DFT results

1. zinc-blende InP (space group F-43m), Te on P's site: r²SCAN+rVV10 Bader charge of the Te atom (defect charge +1) -0.65 e
2. pristine mixed-dimer-terminated InP(001)-2×4, neutral Te atom on P's site, periodic surface cell, 2.77 nm²: r²SCAN+rVV10 Bader charge of the Te atom (in the top atomic layer) -0.62 e, Bader charge of the Te atom (in the third atomic layer) -0.71 e, Bader charge of the Te atom (in the fifth atomic layer) -0.68 e, Bader charge of the Te atom (in the seventh atomic layer) -0.68 e
3. CuAu-ordered GaAlAs2 (space group P-4m2), Te on As's site, an ordered alloy: r2SCAN Bader charge of the Te atom (defect charge +1) -1.04 e
4. diamond-cubic germanium, Te substitutional (Te<sub>Ge</sub>): r2SCAN Bader charge of the Te atom (defect charge +2) -0.25 e, Bader charge of the Te atom (defect charge +1) -0.21 e, Bader charge of the Te atom (defect charge 0) -0.20 e